DFT results

Within MACE-MPA-0 (machine-learned potential), Bi2RuFeO6 in No. 146 (ε_biax = +1.2% in the (0001) plane) (remark: not the ground state) is found to have an energy difference ΔE with respect to the unstrained lattice of -1.828 meV atom⁻¹ and a half-trace of the in-plane stress tensor (compression negative) of 0.709 GPa.
CeAuSb2 in P4/nmm was studied in SCAN (remark: doubtful: it includes the strain energy of another functional's geometry), where its E_form equals -0.79 eV atom⁻¹.
Within DFT-LDA, ordered InP0.4Sb0.6 in No. 160 is found to have a calculated energy gap of 0.00 eV.
ZrSnO4 in No. 7 was studied in DFT (PBE), where its volume equals 12.2 A^3/atom.
Within r2SCAN meta-GGA, Ag2Cu2Al in Immm is found to have a volume of 14.5 A^3/atom.
Ga4Al2P3As3 in P3m1 was studied in GFN1-xTB (tight binding), where its incompressibility equals 59 GPa.
ordered Mg0.5Cd0.5S in No. 166 (-2.4% [11-20] uniaxial strain) was studied in DFT (PBE) (remark: without LO-TO splitting), where its ω_max(Γ) equals 277 cm⁻¹.
Li2AuCl3 in No. 164 was studied in DFT (PBEsol), where its volume equals 17.9 A^3/atom.